DFT results

When a Ga atom (with a share of the trapped electrons; neighbours O at 1.88, 1.93 and 1.97 Å; nearest metal Ga at 3.12 Å; 1.76 Å from the defect) at an O vacancy (charge 0; the missing O was bonded to 1 In and 3 Ga; nearest metals Ga at 1.8 Å, Ga at 2.3 Å, Ga at 2.3 Å, In at 2.4 Å and Ga at 3.6 Å) in a-InGaZnO<sub>4</sub> is calculated with HSE06 on r²SCAN geometries (remark: such values missed their lab check; a learned potential made the glass; it may ionize in a larger cell), the ⁷¹Ga C_Q is 11.4 MHz and the asymmetry parameter of the nuclear quadrupole interaction is 0.51.